Calculated properties

Within r2SCAN+rVV10, tetragonal P42/nmc ZrO2 co-doped with Sc on 3.12% of cation sites and Cl on 1.56% of anion sites (0 GPa, Zr31ScO63Cl quasirandom supercell, single configuration) is found to have an effective coordination of Cl atoms of 3.7 and an average first-shell bond length of Cl of 2.528 Å.